{"formula": "Au₃GaSn(010) slab", "sg": "P2₁/m", "case": "8.4 Å slab", "xc": "GAM", "remark": "doubtful: it includes the strain energy of another functional's geometry", "surface energy per unit area [J m-2]": 0.4}
{"formula": "Fe₄Co₄Ni₅(100) slab", "sg": "I4/m", "case": "8.9 Å slab", "xc": "PBEsol", "surface energy per unit area [J m-2]": 3.0}